First-principles data

According to DFT (r2SCAN), Sc$_{3}$MgCo$_{2}$ (P4/mmm) has an average volume per atom of 18.4 Å^3/atom.
At the DFT (r2SCAN) level, the (01-12) surface of LuFe2Co (R-3m) shows a surface energy γ of 2.03 J m-2.
According to r²SCAN+rVV10, a neutral vacant tellurium site (Va_Te) in tetragonal Cu₂MgSiTe₄ (I4̄2m) (tellurium chemical potential at its upper limit) has a ΔE$_{f}$ of 2.60 eV.
At the PBE0 level, FeSi17N24 (Pm) shows an average volume per atom of 10.5 Å^3/atom.
At the DFT (r2SCAN) level, Y$_{5}$Pt$_{2}$ (C2/c) shows a B$_{0}$ of 64 GPa.
According to DFT (r2SCAN), D019 Fe$_{3}$Ge has a Wulff-shape surface energy Σγ_hkl A$_{hkl}$/ΣA_hkl of 1.62 J m-2, a Wulff area fraction of the main facet family of 45 %, a flatness of the Wulff construction of 1, an elongation of the equilibrium crystal habit of 1.17, a sphericity of the Wulff shape of 0.93 and a formation energy E$_{f}$ of 5 nm NPs of 0.121 eV atom⁻¹.
According to r²SCAN, against HSE06's band edges, the point defect $\mathrm{Al_{Si}}$ in monoclinic Cu$_{2}$SiS$_{3}$ has an acceptor ionization energy of 0.14 eV and a trap depth of the deepest defect level, relative to the nearest band edge of 0.14 eV.
At the DFT (LDA) level, Zn$_{5}$In$_{2}$S$_{8}$ (I$\bar{4}$m2) shows an enthalpy of formation of -0.73 eV atom⁻¹.
At the DFT (LDA) level, a dihafnium silicide(103) slab (I4/mcm) shows a surface energy γ of 2.66 J m-2.
At the DFT (r2SCAN) level, Sc2Ni3Ge5 (Ibam) (no spin) shows an enthalpy of formation of -0.52 eV atom⁻¹.
At the DFT (r2SCAN) level, an AuSiP(11$\bar{2}$0) slab (R3m) shows a surface energy γ of 0.88 J m-2.
According to DFT (r2SCAN), Sc$_{5}$Si$_{4}$ (P4$_{1}$2$_{1}$2) has an enthalpy of formation of -0.83 eV atom⁻¹.